crystal; space group; case; theory; result
trigonal Rh₂Au₃Zn₄(101̄0) surface; P3̄m1, No. 164; 11.1 Å thick; r2SCAN+SOC; electronic density of states near the Fermi level (within about 0.2 eV) 0.372 states/eV per atom
hexagonal RbAlPH; P6₃mc, No. 186; -; HSE06; calculated E_g (direct) 3.460 eV